Computed values

* gas-phase DEA reaction ReI₃ + e⁻ → ReI₂⁻ + I: B2GP-PLYP-D3(BJ)//ωB97X-D3(BJ) (remark: not checked against measurements) thermodynamic threshold (T = 0 K) -0.03 eV
* originally adsorbate-free amorphous HfO₂ following an uptake of 7.5 HCl per nm², simulation cell with a 1.20 nm² cross-section parallel to the surface: HSE06//r2SCAN+rVV10 (remark: a rebuilt layer, which a real surface needn't reach; one patch of a glass that a learned potential made) energy of the highest occupied electronic state in the slab's upper half, with the vacuum level at zero -7.46 eV, lowest unoccupied state in the upper half of the slab, referenced to the vacuum level -2.96 eV